Calculated properties

molybdenum disilicide (space group I4/mmm) (Mo excess of 0.2 at.%) was studied in r²SCAN + transition-state theory with r²SCAN vibrations (remark: this method missed its lab check on diffusion in compounds; a lower path may exist; uses lower magnetic states in which it wasn't relaxed; may not be converged with the cell's size), where its Arrhenius activation energy of the c-axis mass-transport diffusion coefficient of complete formula units (not a tracer coefficient) at 300 °C equals 3.23 eV, its log10 Dc of whole formula units (Dc in cm²/s, net transport along c, not tracer) at 100 °C equals -46.9, its log10 Dc of whole formula units (Dc in cm²/s, net transport along c, not tracer) at 300 °C equals -31.7, its log10 Dc of whole formula units (Dc in cm²/s, net transport along c, not tracer) at 400 °C equals -27.4, its pre-exponential factor of the net-transport (non-tracer) diffusion coefficient of whole formula units along the c axis equals 0.0006 cm²/s and its c-axis activation volume for net diffusive transport of whole formula units (not tracer diffusion) equals 0.28 atomic volumes.